Computed values

| Formula | Symmetry | System | Theory | Remark | Result |
|---|---|---|---|---|---|
| hexagonal BaTl2 | #194 | after r2SCAN structural relaxation | r2SCAN + Boltzmann transport with a constant mean free path | this method missed its lab check; the mean Hall coefficient's sign depends on the scattering that is assumed; the bands' parts of the mean Hall coefficient nearly cancel, so unequal scattering could change even its sign | low-field ordinary Hall constant at 295 K for a field applied along the a direction (positive if hole-like) 3.72 ×10⁻¹⁰ m³/C; ordinary part of the weak-field Hall coefficient at 295 K for H//c (RH < 0 if electron-like) 16.7 ×10⁻¹⁰ m³/C; orientation-averaged normal Hall coefficient at 295 K (low field, negative for n-type conduction) 8.05 ×10⁻¹⁰ m³/C |
| orthorhombic HfCoAs | #62 | structure optimized with r2SCAN, axes chosen so that c > a > b | HSE06 + Boltzmann transport with a constant relaxation time | the same calculation in r2SCAN missed its lab check on Hall coefficients for a constant mean free path; its Fermi surface is small, so slight doping could change this greatly | low-field ordinary Hall constant at 295 K for a field applied along the a direction (positive if hole-like) -407 ×10⁻¹⁰ m³/C; initial slope dρ_H/dB of the ordinary Hall resistivity for B ∥ b at 295 K (negative if electron-like) -5.67 ×10⁻¹⁰ m³/C; ordinary part of the weak-field Hall coefficient at 295 K for H//c (RH < 0 if electron-like) 276 ×10⁻¹⁰ m³/C; orientation-averaged normal Hall coefficient at 295 K (low field, negative for n-type conduction) -45.5 ×10⁻¹⁰ m³/C |
| tetragonal Pd5TlAs | #123 | after r2SCAN structural relaxation | PBEsol + Boltzmann transport with a constant mean free path | the same calculation in r2SCAN missed its lab check; a component's sign depends on the scattering that is assumed | low-field ordinary Hall constant at 295 K for a field applied along the a direction (positive if hole-like) -2.94 ×10⁻¹⁰ m³/C; ordinary part of the weak-field Hall coefficient at 295 K for H//c (RH < 0 if electron-like) 6.68 ×10⁻¹⁰ m³/C; orientation-averaged normal Hall coefficient at 295 K (low field, negative for n-type conduction) 0.265 ×10⁻¹⁰ m³/C |
| tetragonal Nb3Au2 | #139 | after r2SCAN structural relaxation | r2SCAN with spin–orbit coupling + Boltzmann transport with a constant mean free path | the same calculation in r2SCAN missed its lab check | low-field ordinary Hall constant at 295 K for a field applied along the a direction (positive if hole-like) 1.05 ×10⁻¹⁰ m³/C; ordinary part of the weak-field Hall coefficient at 295 K for H//c (RH < 0 if electron-like) 1.77 ×10⁻¹⁰ m³/C; orientation-averaged normal Hall coefficient at 295 K (low field, negative for n-type conduction) 1.29 ×10⁻¹⁰ m³/C |
| rhombohedral Sr2Au6Ga3 | #167 | after r2SCAN structural relaxation | PBEsol + Boltzmann transport with a constant relaxation time | the same calculation in r2SCAN missed its lab check on Hall coefficients for a constant mean free path | low-field ordinary Hall constant at 295 K for a field applied along the a direction (positive if hole-like) -10.3 ×10⁻¹⁰ m³/C; ordinary part of the weak-field Hall coefficient at 295 K for H//c (RH < 0 if electron-like) -3.68 ×10⁻¹⁰ m³/C; orientation-averaged normal Hall coefficient at 295 K (low field, negative for n-type conduction) -8.11 ×10⁻¹⁰ m³/C |
| hexagonal LaPtIn | #189 | after r2SCAN structural relaxation | PBEsol + Boltzmann transport with a constant relaxation time | the same calculation in r2SCAN missed its lab check on Hall coefficients for a constant mean free path | low-field ordinary Hall constant at 295 K for a field applied along the a direction (positive if hole-like) 1.60 ×10⁻¹⁰ m³/C; ordinary part of the weak-field Hall coefficient at 295 K for H//c (RH < 0 if electron-like) 10.0 ×10⁻¹⁰ m³/C; orientation-averaged normal Hall coefficient at 295 K (low field, negative for n-type conduction) 4.41 ×10⁻¹⁰ m³/C |
| BaIr2B2 | I4/mmm | r2SCAN structure | PBEsol + Boltzmann transport with a constant mean free path | the same calculation in r2SCAN missed its lab check | low-field ordinary Hall constant at 295 K for a field applied along the a direction (positive if hole-like) -7.58 ×10⁻¹⁰ m³/C; ordinary part of the weak-field Hall coefficient at 295 K for H//c (RH < 0 if electron-like) 13.2 ×10⁻¹⁰ m³/C; orientation-averaged normal Hall coefficient at 295 K (low field, negative for n-type conduction) -0.658 ×10⁻¹⁰ m³/C |
| orthorhombic CaPtIn2 | #63 | r2SCAN cell and atomic positions, with b > c > a | LAK + Boltzmann transport with a constant mean free path | the same calculation in r2SCAN missed its lab check | low-field ordinary Hall constant at 295 K for a field applied along the a direction (positive if hole-like) 0.410 ×10⁻¹⁰ m³/C; initial slope dρ_H/dB of the ordinary Hall resistivity for B ∥ b at 295 K (negative if electron-like) 2.52 ×10⁻¹⁰ m³/C; ordinary part of the weak-field Hall coefficient at 295 K for H//c (RH < 0 if electron-like) -2.09 ×10⁻¹⁰ m³/C; orientation-averaged normal Hall coefficient at 295 K (low field, negative for n-type conduction) 0.280 ×10⁻¹⁰ m³/C |
| hexagonal CaZnSi | #194 | after r2SCAN structural relaxation | PBEsol + Boltzmann transport with a constant relaxation time | the same calculation in r2SCAN missed its lab check on Hall coefficients for a constant mean free path; the mean Hall coefficient's sign depends on the scattering that is assumed | low-field ordinary Hall constant at 295 K for a field applied along the a direction (positive if hole-like) 6.74 ×10⁻¹⁰ m³/C; ordinary part of the weak-field Hall coefficient at 295 K for H//c (RH < 0 if electron-like) 97.0 ×10⁻¹⁰ m³/C; orientation-averaged normal Hall coefficient at 295 K (low field, negative for n-type conduction) 36.8 ×10⁻¹⁰ m³/C |
| cubic Li2AgAl | #216 | after r2SCAN structural relaxation | HSE06 + Boltzmann transport with a constant mean free path | the same calculation in r2SCAN missed its lab check | initial slope dρ_H/dB of the ordinary Hall resistivity at 295 K (negative if electron-like) 0.616 ×10⁻¹⁰ m³/C |
| ThCr2Si2-type LaPd2As2 | - | after r2SCAN structural relaxation | r2SCAN with spin–orbit coupling + Boltzmann transport with a constant mean free path | the same calculation in r2SCAN missed its lab check | low-field ordinary Hall constant at 295 K for a field applied along the a direction (positive if hole-like) 4.04 ×10⁻¹⁰ m³/C; ordinary part of the weak-field Hall coefficient at 295 K for H//c (RH < 0 if electron-like) 2.14 ×10⁻¹⁰ m³/C; orientation-averaged normal Hall coefficient at 295 K (low field, negative for n-type conduction) 3.41 ×10⁻¹⁰ m³/C |
| orthorhombic AuTe2I | #51 | r2SCAN-relaxed structure, b < c < a | HSE06 + Boltzmann transport with a constant mean free path | the same calculation in r2SCAN missed its lab check; without dispersion, so weakly bound layers or chains may lie too far apart; its Fermi surface is small, so slight doping could change this greatly; so anisotropic that a polycrystal's value can lie far from the mean | low-field ordinary Hall constant at 295 K for a field applied along the a direction (positive if hole-like) 294 ×10⁻¹⁰ m³/C; initial slope dρ_H/dB of the ordinary Hall resistivity for B ∥ b at 295 K (negative if electron-like) -921 ×10⁻¹⁰ m³/C; ordinary part of the weak-field Hall coefficient at 295 K for H//c (RH < 0 if electron-like) -169 ×10⁻¹⁰ m³/C; orientation-averaged normal Hall coefficient at 295 K (low field, negative for n-type conduction) -265 ×10⁻¹⁰ m³/C |
| B19 AuCd | - | structure optimized with r2SCAN, axes chosen so that c > a > b | HSE06 + Boltzmann transport with a constant relaxation time | the same calculation in r2SCAN missed its lab check on Hall coefficients for a constant mean free path; the mean Hall coefficient's sign depends on the scattering that is assumed | low-field ordinary Hall constant at 295 K for a field applied along the a direction (positive if hole-like) 0.064 ×10⁻¹⁰ m³/C; initial slope dρ_H/dB of the ordinary Hall resistivity for B ∥ b at 295 K (negative if electron-like) -0.122 ×10⁻¹⁰ m³/C; ordinary part of the weak-field Hall coefficient at 295 K for H//c (RH < 0 if electron-like) 0.029 ×10⁻¹⁰ m³/C; orientation-averaged normal Hall coefficient at 295 K (low field, negative for n-type conduction) -0.010 ×10⁻¹⁰ m³/C |
| Pd5HgAs | P4/mmm | r2SCAN structure | HSE06 + Boltzmann transport with a constant relaxation time | the same calculation in r2SCAN missed its lab check on Hall coefficients for a constant mean free path; a component's sign depends on the scattering that is assumed | low-field ordinary Hall constant at 295 K for a field applied along the a direction (positive if hole-like) 1.02 ×10⁻¹⁰ m³/C; ordinary part of the weak-field Hall coefficient at 295 K for H//c (RH < 0 if electron-like) -1.01 ×10⁻¹⁰ m³/C; orientation-averaged normal Hall coefficient at 295 K (low field, negative for n-type conduction) 0.345 ×10⁻¹⁰ m³/C |
| tetragonal Pt5TlP | #123 | after r2SCAN structural relaxation | PBEsol + Boltzmann transport with a constant mean free path | the same calculation in r2SCAN missed its lab check; a component's sign depends on the scattering that is assumed | low-field ordinary Hall constant at 295 K for a field applied along the a direction (positive if hole-like) -1.01 ×10⁻¹⁰ m³/C; ordinary part of the weak-field Hall coefficient at 295 K for H//c (RH < 0 if electron-like) 18.9 ×10⁻¹⁰ m³/C; orientation-averaged normal Hall coefficient at 295 K (low field, negative for n-type conduction) 5.63 ×10⁻¹⁰ m³/C |
| hafnium indium carbide MAX phase | - | after r2SCAN structural relaxation | LAK + Boltzmann transport with a constant mean free path | the same calculation in r2SCAN missed its lab check; the mean Hall coefficient's sign depends on the scattering that is assumed; so anisotropic that a polycrystal's value can lie far from the mean | low-field ordinary Hall constant at 295 K for a field applied along the a direction (positive if hole-like) -0.921 ×10⁻¹⁰ m³/C; ordinary part of the weak-field Hall coefficient at 295 K for H//c (RH < 0 if electron-like) 3.12 ×10⁻¹⁰ m³/C; orientation-averaged normal Hall coefficient at 295 K (low field, negative for n-type conduction) 0.426 ×10⁻¹⁰ m³/C |
| Zr5Pb3 | P63/mcm | r2SCAN structure | HSE06 + Boltzmann transport with a constant relaxation time | the same calculation in r2SCAN missed its lab check on Hall coefficients for a constant mean free path; a component's sign depends on the scattering that is assumed | low-field ordinary Hall constant at 295 K for a field applied along the a direction (positive if hole-like) 2.45 ×10⁻¹⁰ m³/C; ordinary part of the weak-field Hall coefficient at 295 K for H//c (RH < 0 if electron-like) 14.7 ×10⁻¹⁰ m³/C; orientation-averaged normal Hall coefficient at 295 K (low field, negative for n-type conduction) 6.53 ×10⁻¹⁰ m³/C |
| Rh3Bi2S2 | C2/m | r2SCAN structure, axes c < b < a | HSE06 + Boltzmann transport with a constant mean free path | the same calculation in r2SCAN missed its lab check; a component's sign depends on the scattering that is assumed; so anisotropic that a polycrystal's value can lie far from the mean | orientation-averaged normal Hall coefficient at 295 K (low field, negative for n-type conduction) -0.838 ×10⁻¹⁰ m³/C |
| AuCu3-type YSn3 | - | after r2SCAN structural relaxation | HSE06 + Boltzmann transport with a constant mean free path | the same calculation in r2SCAN missed its lab check; the mean Hall coefficient's sign depends on the scattering that is assumed | initial slope dρ_H/dB of the ordinary Hall resistivity at 295 K (negative if electron-like) -0.372 ×10⁻¹⁰ m³/C |
| hexagonal NiPdP | #189 | after r2SCAN structural relaxation | PBEsol + Boltzmann transport with a constant mean free path | the same calculation in r2SCAN missed its lab check; a component's sign depends on the scattering that is assumed | low-field ordinary Hall constant at 295 K for a field applied along the a direction (positive if hole-like) 1.41 ×10⁻¹⁰ m³/C; ordinary part of the weak-field Hall coefficient at 295 K for H//c (RH < 0 if electron-like) 1.22 ×10⁻¹⁰ m³/C; orientation-averaged normal Hall coefficient at 295 K (low field, negative for n-type conduction) 1.35 ×10⁻¹⁰ m³/C |
| Ni2In-type Zr2Al | - | after r2SCAN structural relaxation | LAK + Boltzmann transport with a constant relaxation time | the same calculation in r2SCAN missed its lab check on Hall coefficients for a constant mean free path; a component's sign depends on the scattering that is assumed | low-field ordinary Hall constant at 295 K for a field applied along the a direction (positive if hole-like) 0.629 ×10⁻¹⁰ m³/C; ordinary part of the weak-field Hall coefficient at 295 K for H//c (RH < 0 if electron-like) 4.03 ×10⁻¹⁰ m³/C; orientation-averaged normal Hall coefficient at 295 K (low field, negative for n-type conduction) 1.76 ×10⁻¹⁰ m³/C |
| YNiB4 | I4/mmm | r2SCAN structure | PBEsol + Boltzmann transport with a constant relaxation time | the same calculation in r2SCAN missed its lab check on Hall coefficients for a constant mean free path; a component's sign depends on the scattering that is assumed | low-field ordinary Hall constant at 295 K for a field applied along the a direction (positive if hole-like) 2.35 ×10⁻¹⁰ m³/C; ordinary part of the weak-field Hall coefficient at 295 K for H//c (RH < 0 if electron-like) -12.9 ×10⁻¹⁰ m³/C; orientation-averaged normal Hall coefficient at 295 K (low field, negative for n-type conduction) -2.74 ×10⁻¹⁰ m³/C |
| orthorhombic osmium diboride | #59 | r2SCAN cell and atomic positions, with b > c > a | LAK + Boltzmann transport with a constant relaxation time | the same calculation in r2SCAN missed its lab check on Hall coefficients for a constant mean free path; the mean Hall coefficient's sign depends on the scattering that is assumed | low-field ordinary Hall constant at 295 K for a field applied along the a direction (positive if hole-like) 0.497 ×10⁻¹⁰ m³/C; initial slope dρ_H/dB of the ordinary Hall resistivity for B ∥ b at 295 K (negative if electron-like) 0.543 ×10⁻¹⁰ m³/C; ordinary part of the weak-field Hall coefficient at 295 K for H//c (RH < 0 if electron-like) 3.39 ×10⁻¹⁰ m³/C; orientation-averaged normal Hall coefficient at 295 K (low field, negative for n-type conduction) 1.48 ×10⁻¹⁰ m³/C |
| CuAu I | - | after r2SCAN structural relaxation | HSE06 + Boltzmann transport with a constant relaxation time | the same calculation in r2SCAN missed its lab check on Hall coefficients for a constant mean free path; the lattice has imaginary phonons at 295 K in one or more functionals | low-field ordinary Hall constant at 295 K for a field applied along the a direction (positive if hole-like) -0.573 ×10⁻¹⁰ m³/C; ordinary part of the weak-field Hall coefficient at 295 K for H//c (RH < 0 if electron-like) -0.236 ×10⁻¹⁰ m³/C; orientation-averaged normal Hall coefficient at 295 K (low field, negative for n-type conduction) -0.461 ×10⁻¹⁰ m³/C |
| tetragonal CaGa4 | #139 | after r2SCAN structural relaxation | r2SCAN with spin–orbit coupling + Boltzmann transport with a constant relaxation time | the same calculation in r2SCAN missed its lab check on Hall coefficients for a constant mean free path; so anisotropic that a polycrystal's value can lie far from the mean | low-field ordinary Hall constant at 295 K for a field applied along the a direction (positive if hole-like) 1.96 ×10⁻¹⁰ m³/C; ordinary part of the weak-field Hall coefficient at 295 K for H//c (RH < 0 if electron-like) 4.73 ×10⁻¹⁰ m³/C; orientation-averaged normal Hall coefficient at 295 K (low field, negative for n-type conduction) 2.88 ×10⁻¹⁰ m³/C |
| tetragonal Nb5Ga3 | #140 | after r2SCAN structural relaxation | PBEsol + Boltzmann transport with a constant mean free path | the same calculation in r2SCAN missed its lab check; a component's sign depends on the scattering that is assumed; may not be converged; so anisotropic that a polycrystal's value can lie far from the mean | low-field ordinary Hall constant at 295 K for a field applied along the a direction (positive if hole-like) 0.418 ×10⁻¹⁰ m³/C; ordinary part of the weak-field Hall coefficient at 295 K for H//c (RH < 0 if electron-like) -2.46 ×10⁻¹⁰ m³/C; orientation-averaged normal Hall coefficient at 295 K (low field, negative for n-type conduction) -0.540 ×10⁻¹⁰ m³/C |
| D019 Mg0.25Cd0.75 | - | after r2SCAN structural relaxation | PBEsol + Boltzmann transport with a constant mean free path | the same calculation in r2SCAN missed its lab check | low-field ordinary Hall constant at 295 K for a field applied along the a direction (positive if hole-like) 0.750 ×10⁻¹⁰ m³/C; ordinary part of the weak-field Hall coefficient at 295 K for H//c (RH < 0 if electron-like) 1.20 ×10⁻¹⁰ m³/C; orientation-averaged normal Hall coefficient at 295 K (low field, negative for n-type conduction) 0.901 ×10⁻¹⁰ m³/C |
| hexagonal LaTiGe3 | #194 | after r2SCAN structural relaxation | HSE06 + Boltzmann transport with a constant relaxation time | the same calculation in r2SCAN missed its lab check on Hall coefficients for a constant mean free path; a component's sign depends on the scattering that is assumed | low-field ordinary Hall constant at 295 K for a field applied along the a direction (positive if hole-like) 0.724 ×10⁻¹⁰ m³/C; ordinary part of the weak-field Hall coefficient at 295 K for H//c (RH < 0 if electron-like) -7.01 ×10⁻¹⁰ m³/C; orientation-averaged normal Hall coefficient at 295 K (low field, negative for n-type conduction) -1.85 ×10⁻¹⁰ m³/C |
| orthorhombic divanadium phosphide | #62 | structure optimized with r2SCAN, axes chosen so that c > a > b | LAK + Boltzmann transport with a constant mean free path | the same calculation in r2SCAN missed its lab check | low-field ordinary Hall constant at 295 K for a field applied along the a direction (positive if hole-like) -1.29 ×10⁻¹⁰ m³/C; initial slope dρ_H/dB of the ordinary Hall resistivity for B ∥ b at 295 K (negative if electron-like) -1.40 ×10⁻¹⁰ m³/C; ordinary part of the weak-field Hall coefficient at 295 K for H//c (RH < 0 if electron-like) -1.58 ×10⁻¹⁰ m³/C; orientation-averaged normal Hall coefficient at 295 K (low field, negative for n-type conduction) -1.42 ×10⁻¹⁰ m³/C |
| cubic Y4RuCd | #216 | after r2SCAN structural relaxation | LAK + Boltzmann transport with a constant relaxation time | the same calculation in r2SCAN missed its lab check on Hall coefficients for a constant mean free path | initial slope dρ_H/dB of the ordinary Hall resistivity at 295 K (negative if electron-like) 12.4 ×10⁻¹⁰ m³/C |
| TlCu2S2 | I4/mmm | r2SCAN structure | PBEsol + Boltzmann transport with a constant relaxation time | the same calculation in r2SCAN missed its lab check on Hall coefficients for a constant mean free path; so anisotropic that a polycrystal's value can lie far from the mean | low-field ordinary Hall constant at 295 K for a field applied along the a direction (positive if hole-like) 1.73 ×10⁻¹⁰ m³/C; ordinary part of the weak-field Hall coefficient at 295 K for H//c (RH < 0 if electron-like) 2.05 ×10⁻¹⁰ m³/C; orientation-averaged normal Hall coefficient at 295 K (low field, negative for n-type conduction) 1.83 ×10⁻¹⁰ m³/C |
| tetragonal LaPd2Ge2 | #139 | after r2SCAN structural relaxation | PBEsol + Boltzmann transport with a constant relaxation time | the same calculation in r2SCAN missed its lab check on Hall coefficients for a constant mean free path | low-field ordinary Hall constant at 295 K for a field applied along the a direction (positive if hole-like) 1.96 ×10⁻¹⁰ m³/C; ordinary part of the weak-field Hall coefficient at 295 K for H//c (RH < 0 if electron-like) -2.22 ×10⁻¹⁰ m³/C; orientation-averaged normal Hall coefficient at 295 K (low field, negative for n-type conduction) 0.570 ×10⁻¹⁰ m³/C |